Computed values

When nickel antimony sulfide (P21/c, #14) is calculated with r2SCAN meta-GGA, the ħω_p is 2.51 eV, the RMS Fermi velocity is 3.32 ×10⁵ m/s, the ρλ is 28.4 ×10⁻¹⁶ Ω m², the smallest principal plasma frequency is 2.12 eV, the max. plasma freq. is 2.81 eV and the ρλ product along the best axis is 23.9 ×10⁻¹⁶ Ω m². When Sc4Ag3Al (R-3m, #166) is calculated with r2SCAN meta-GGA, the distance between the nearest scandium and silver atoms is 2.89 Å and the distance between the nearest scandium and aluminum atoms is 2.96 Å. We ran r2SCAN meta-GGA on Ba2ScVO6 (Fm-3m) and found that its m_e* is 1.00 mₑ. We ran r2SCAN meta-GGA on Mg3TiRh4 (R-3m) and found that its wavelength of the reflectance dip is 410 nm and its dip reflectivity R_dip is 52 %.